DFT-r2SCAN gives a Zn atom (bonded to 4 O and 1 H; to 5 O without the defect; 2.17 Å from the defect) at an O vacancy holding one H (charge +1; as H on metal; the missing O was bonded to 2 In and 2 Zn; nearest metals In at 2.2 Å, Zn at 2.3 Å, Zn at 3.2 Å, In at 3.3 Å and Ga at 3.5 Å) in InGaZnO₄ (amorphous, low density, 5.24 g/cm³) (remark: such values missed their lab check; a learned potential made the glass; includes a lasting rearrangement of the glass) a C_Q(⁶⁷Zn) of -38.2 MHz and an EFG asymmetry parameter η of 0.57.